Computed values

Within r2SCAN on HSE06 geometries, a pair made of chlorine replacing oxygen and fluorine at an interstitial site in monoclinic zirconium dioxide (charge -1, spin 1/2, on the O site with 3 Zr at a mean 2.09 Å, about C1 symmetry, nucleus: Zr with 7 O at 2.06 to 2.28 Å, 3.16 Å from the atom with the most spin) (remark: not checked against measurements) is found to have a ⁹¹Zr quadrupole coupling constant C_Q of -10.1 MHz.